Computed values

Task: estimate the r2SCAN meta-GGA result for Si in Ge(001) (Δμ_Cl = −0.05 eV).
Answer: chemical potential at which the surface clears -0.842 eV, distance to the nearest phase transition 0.76 eV and segregation energy ΔE_seg -0.343 eV

Task: estimate the VASP (PBE) result for the (001) surface of Ge-containing Si at +1.5% strain and a relative Br chemical potential of −0.9 eV.
Answer: chemical potential at which the surface clears -0.963 eV, distance to the nearest phase transition 0.020 eV and segregation energy ΔE_seg -0.317 eV

Task: estimate the DFT code (LDA) result for the (001) surface of Al-containing Ge at +3% strain and a relative I chemical potential of −0.4 eV.
Answer: chemical potential at which the surface clears -0.675 eV, average of the surface stress -0.194 N/m, distance to the nearest phase transition 0.24 eV and segregation energy ΔE_seg -0.198 eV